Calculated properties

Crystal & Symmetry & Case & Functional & Remark & Result & measured \\
\hline
MoSeTe & P63mc & at 8 GPa & LDA & - & hole mass (harmonic mean over directions) 0.928 m_e & - \\
Sn$_{3}$SO$_{6}$ & Cmcm & - & rev-vdW-DF2 & doubtful & hole mass (harmonic mean over directions) 5.551 m_e & - \\
Sc$_{2}$AlGaN$_{4}$ & Pmmm & - & WC & - & hole mass (harmonic mean over directions) 0.290 m_e & - \\
GeSiO$_{4}$ & F-43m & - & PBE+U & doubtful & hole mass (harmonic mean over directions) 1.721 m_e & - \\
ZnO & - & - & PBE+U & - & hole mass (harmonic mean over directions) 0.612 m_e & hole mass 0.59 m_e (wurtzite) \\
P$_{2}$O$_{5}$ & Fdd2 & - & PBEsol & doubtful & hole mass (harmonic mean over directions) 5.977 m_e & - \\
MgZn$_{4}$O$_{5}$ & P3m1 & +3% uniaxial strain parallel to [1-100] & PBE & - & hole mass (harmonic mean over directions) 0.706 m_e & - \\
WMoSeSTe2 & P3m1 & -0.8% uniaxial strain along [11-20] & rev-vdW-DF2 & - & hole mass (harmonic mean over directions) 1.114 m_e; energy relative to the unstrained cell 0.767 meV/atom; uniaxial stress, positive in tension -1.319 GPa & - \\